{"formula": "m-hafnium oxide", "case": "Cu_{i}-Mg_{Hf} pair, charge +2, spin 1/2, about C1 symmetry, nucleus: Cu with 4 O at 1.81 to 1.84 Å, 1 Mg at 2.49 Å and 1 Hf at 2.65 Å, part of the defect, 3.57 Å from the atom with the most spin", "xc": "DD-PBE0 on HSE06 geometries", "∫(ρ↑ − ρ↓) dV over the atom's Voronoi cell [electrons]": -0.001}
{"formula": "gallium phosphide", "case": "Ga_{P}, charge +1, spin 3/2, about Td symmetry, nucleus: P with 4 Ga at 2.35 to 2.36 Å, 7.72 Å from the atom with the most spin, mean of 12 alike", "xc": "PBEsol on HSE06 geometries", "remark": "the ground state is unsure", "∫(ρ↑ − ρ↓) dV over the atom's Voronoi cell [electrons]": 0.018}
{"formula": "zircon-type hafnium silicate", "case": "P_{Si}-P_{Si} pair, charge +1, spin 1/2, about C1 symmetry, nucleus: Si with 4 O at 1.62 to 1.63 Å, 5.51 Å from the atom with the most spin", "xc": "DD-PBE0 on HSE06 geometries", "remark": "this charge is never the stable one", "∫(ρ↑ − ρ↓) dV over the atom's Voronoi cell [electrons]": 0.001}
{"formula": "4H-silicon carbide", "sg": "P63mc, #186", "case": "Mo_{Si}, 4H polytype, charge +1, spin 1/2, on the quasi-cubic site of Si, about Cs symmetry, nucleus: Si with 4 C at 1.88 to 1.90 Å, 3.18 Å from the atom with the most spin, mean of 6 alike", "xc": "hybrid DFT (HSE06)", "∫(ρ↑ − ρ↓) dV over the atom's Voronoi cell [electrons]": 0.015, "Ns↑ − Ns↓ in the atom's PAW sphere [electrons]": 0.004, "p contribution to the site's PAW-sphere spin magnetisation [electrons]": 0.007}
{"formula": "HZO", "sg": "Pc, #7", "case": "W_{Hf}-La_{Zr} pair, polar orthorhombic phase, Hf and Zr in alternate (001) planes, charge -3, spin 1, about C1 symmetry, nucleus: La with 8 O at 2.22 to 2.65 Å, part of the defect, 3.66 Å from the atom with the most spin", "xc": "hybrid DFT (HSE06)", "∫(ρ↑ − ρ↓) dV over the atom's Voronoi cell [electrons]": 0.008, "d-projected spin magnetization within the atom's PAW sphere [electrons]": 0.004, "f-projected spin magnetization within the atom's PAW sphere [electrons]": 0.002}
{"formula": "zincblende GeSi", "sg": "F-43m, #216", "case": "Hg_{Si}, an ordered alloy, charge +1, spin 3/2, about Td symmetry, nucleus: Ge with 4 Si at 2.40 Å, 6.08 Å from the atom with the most spin, mean of 12 alike", "xc": "DD-PBE0 on HSE06 geometries", "remark": "the ground state is unsure; probably depends on the cell's size; sensitive to the k-mesh", "∫(ρ↑ − ρ↓) dV over the atom's Voronoi cell [electrons]": 0.032}
{"formula": "β-silicon nitride", "sg": "P63/m, #176", "case": "Nb_{Si}, charge 0, spin 1/2, about Cs symmetry, nucleus: Nb with 5 N at 1.94 to 2.76 Å, part of the defect and with the most spin", "xc": "DD-PBE0 on HSE06 geometries", "∫(ρ↑ − ρ↓) dV over the atom's Voronoi cell [electrons]": 0.716}
{"formula": "α-alumina", "case": "Mo_{i}, charge +1, spin 1/2, about Ci symmetry, nucleus: Al with 6 O at 1.83 to 2.00 Å, 2.85 Å from the atom with the most spin, mean of 2 alike", "xc": "PBEsol on HSE06 geometries", "∫(ρ↑ − ρ↓) dV over the atom's Voronoi cell [electrons]": 0.006}
{"formula": "silicon", "case": "Sn_{Si}-Au_{Si} pair, charge 0, spin 1/2, about Cs symmetry, nucleus: Si with 4 Si at 2.36 Å, 3.82 Å from the atom with the most spin, mean of 2 alike", "xc": "r²SCAN on HSE06 geometries", "∫(ρ↑ − ρ↓) dV over the atom's Voronoi cell [electrons]": 0.032}
{"formula": "magnesium oxide", "case": "Fe_{Mg}, charge +1, spin 5/2, about Oh symmetry, nucleus: Fe with 6 O at 2.05 Å, part of the defect and with the most spin", "xc": "r²SCAN on HSE06 geometries", "∫(ρ↑ − ρ↓) dV over the atom's Voronoi cell [electrons]": 4.160}
{"formula": "gallium arsenide", "case": "W_{i}, charge +1, spin 1/2, about C3v symmetry, nucleus: Ga with 4 As at 2.44 to 2.48 Å, 4.68 Å from the atom with the most spin, mean of 6 alike", "xc": "PBEsol on HSE06 geometries", "∫(ρ↑ − ρ↓) dV over the atom's Voronoi cell [electrons]": 0.001}
{"formula": "C-type yttrium oxide", "case": "Al_{Y}-Al_{Y} pair, charge -1, spin 1/2, on the Y site with 6 O at a mean 2.28 Å and the Y site with 6 O at a mean 2.28 Å, about C1 symmetry, nucleus: Y with 6 O at 2.23 to 2.39 Å, 3.76 Å from the atom with the most spin", "xc": "DD-PBE0 on HSE06 geometries", "∫(ρ↑ − ρ↓) dV over the atom's Voronoi cell [electrons]": 0.181}
{"formula": "quartz (silica)", "sg": "P3221, #154", "case": "O_{i}-Zr_{Si} pair, charge -1, spin 1/2, about C1 symmetry, nucleus: Si with 5 O at 1.66 to 1.79 Å, 1.79 Å from the atom with the most spin", "xc": "PBEsol on HSE06 geometries", "∫(ρ↑ − ρ↓) dV over the atom's Voronoi cell [electrons]": -0.008}
{"formula": "hexagonal lanthanum oxide", "sg": "P-3m1, #164", "case": "Ni_{La}, charge +1, spin 2, about Cs symmetry, nucleus: La with 7 O at 2.32 to 2.68 Å, 5.97 Å from the atom with the most spin", "xc": "hybrid DFT (HSE06)", "remark": "a lower, rearranged state exists", "∫(ρ↑ − ρ↓) dV over the atom's Voronoi cell [electrons]": 0.013, "Ns↑ − Ns↓ in the atom's PAW sphere [electrons]": 0.001, "p contribution to the site's PAW-sphere spin magnetisation [electrons]": 0.011, "d-projected spin magnetization within the atom's PAW sphere [electrons]": -0.002, "f-projected spin magnetization within the atom's PAW sphere [electrons]": 0.003}
{"formula": "wurtzite GaN", "sg": "P63mc", "case": "Ca on Ga's site next to F on N's site, charge 0, spin 1/2, about C1 symmetry, nucleus: F with 2 Ga at 1.96 to 1.98 Å and 1 Ca at 2.18 Å, part of the defect, 2.65 Å from the atom with the most spin", "xc": "r²SCAN on HSE06 geometries", "remark": "this charge is never the stable one", "∫(ρ↑ − ρ↓) dV over the atom's Voronoi cell [electrons]": 0.104}
{"formula": "germanium", "case": "W_{Ge}, at the measured lattice, charge -1, spin 1/2, about D2d symmetry, nucleus: Ge with 4 Ge at 2.44 to 2.46 Å, 4.01 Å from the atom with the most spin, mean of 8 alike", "xc": "r²SCAN on HSE06 geometries", "∫(ρ↑ − ρ↓) dV over the atom's Voronoi cell [electrons]": 0.004}
{"formula": "indium phosphide", "case": "O_{P}-N_{P} pair, charge 0, spin 1/2, about Cs symmetry, nucleus: P with 4 In at 2.55 to 2.63 Å, 2.63 Å from the atom with the most spin, mean of 2 alike", "xc": "hybrid DFT (HSE06)", "∫(ρ↑ − ρ↓) dV over the atom's Voronoi cell [electrons]": 0.071, "Ns↑ − Ns↓ in the atom's PAW sphere [electrons]": 0.009, "p contribution to the site's PAW-sphere spin magnetisation [electrons]": 0.032, "d-projected spin magnetization within the atom's PAW sphere [electrons]": 0.001}
{"formula": "aluminum nitride", "case": "Zr_{Al}-Ti_{Al} pair, charge -1, spin 1/2, about Cs symmetry, nucleus: Zr with 5 N at 2.09 to 2.59 Å, part of the defect and with the most spin", "xc": "r²SCAN on HSE06 geometries", "remark": "the ground state is unsure", "∫(ρ↑ − ρ↓) dV over the atom's Voronoi cell [electrons]": 0.347}
{"formula": "β-Ga2O3", "sg": "C2/m", "case": "In on Ga's site next to Zn on Ga's site, charge 0, spin 1/2, on the Ga site with 4 O at a mean 1.84 Å and the Ga site with 6 O at a mean 2.00 Å, about Cs symmetry, nucleus: Ga with 6 O at 1.88 to 2.10 Å, 4.35 Å from the atom with the most spin, mean of 2 alike", "xc": "hybrid DFT (HSE06)", "∫(ρ↑ − ρ↓) dV over the atom's Voronoi cell [electrons]": 0.000}
{"formula": "monoclinic zirconia", "case": "F_{i}-Nb_{Zr} pair, charge -1, spin 1/2, about C1 symmetry, nucleus: Zr with 7 O at 2.05 to 2.30 Å, 3.38 Å from the atom with the most spin", "xc": "r²SCAN on HSE06 geometries", "∫(ρ↑ − ρ↓) dV over the atom's Voronoi cell [electrons]": 0.004}
{"formula": "rutile SnO2", "sg": "P42/mnm", "case": "Zn on Sn's site, charge +2, spin 2, about C2v symmetry, nucleus: Sn with 6 O at 2.01 to 2.16 Å, 2.16 Å from the atom with the most spin, mean of 2 alike", "xc": "r²SCAN on HSE06 geometries", "remark": "a lower, rearranged state exists", "∫(ρ↑ − ρ↓) dV over the atom's Voronoi cell [electrons]": -0.008}